- Tl4WO5 (P21): DFT-r2SCAN net spin moment 0.00 μB/atom
- trigonal calcium carbonate (P321): DFT-PBE enthalpy of formation -2.27 eV/atom; vs experiment: CaCO3 (calcite, R-3c): formation enthalpy -1206.9 kJ/mol, or -2.5018 eV/atom (298 K)